DFT results

With PBEsol, we obtain for Fe2IrAl3 (110) (#123) (8.2 Å thin film) a magnetization M of 0.5 Bohr magnetons per atom. Calculations on MgNi5 (#65) with HSE06 yield a magnetization M of 0.5 Bohr magnetons per atom. Calculations on ordered Ba0.5Sr1.5CuSi2O7 (#8) with r2SCAN yield a magnetization M of 0.1 Bohr magnetons per atom. Calculations on the (11-20) surface of CoAg2Cu (R3m) (8.1 Å film) with r²SCAN+rVV10 yield a magnetization M of 0.5 Bohr magnetons per atom. With OFR2, we obtain for Co3Ni (#166) a magnetization M of 1.4 Bohr magnetons per atom. With r2SCAN, we obtain for the (010) surface of Fe3Si4 (C2/m) (9.0 Å film) a magnetization M of 0.8 Bohr magnetons per atom. With HISS, we obtain for a (100) film of Co3PtNi2 (about 11 Å thick (on the ordered crystal's own axes), with Cu for the outermost Ni) (remark: doubtful: the cells may be in different spin or electronic states, so their differences needn't come from the stated change) a magnetization M of 1.3 Bohr magnetons per atom. With PBEsol, we obtain for CoNi2Pt2Pd (#119) a magnetization M of 0.7 Bohr magnetons per atom.